{"formula": "SrSc7As4S4", "sg": "R-3m", "xc": "r²SCAN", "theoretical band gap [eV]": 0.00}
{"formula": "SrInI₂F", "sg": "P4/nmm", "xc": "optB86b-vdW", "formation energy [eV/atom]": -1.94}
{"formula": "Zr₄O", "sg": "R3̄", "xc": "r²SCAN", "bulk elastic modulus [GPa]": 127}
{"formula": "Na₅SrGeSb₅(PO₄)₁₂", "sg": "P2/m", "xc": "r²SCAN", "theoretical band gap [eV]": 3.59}
{"formula": "GdSb₁₈As₅S₃₆", "sg": "P1", "xc": "r2SCAN+rVV10", "ρ [g/cm³]": 4.44, "decomposition energy (negative if stable) [meV per atom]": 14, "atomisation energy per atom [eV/atom]": 3.37}
{"formula": "Hf2TaO2N3", "sg": "Cmcm", "xc": "r²SCAN", "bulk elastic modulus [GPa]": 216}
{"formula": "Rh₂HfSn", "sg": "P6₃/mmc", "case": "(101̄2) slab", "xc": "r²SCAN", "work function [eV]": 4.16}
{"formula": "PbHf₂GeO₈", "sg": "I4̄2m", "xc": "r²SCAN", "V/N [Å3/atom]": 11.3}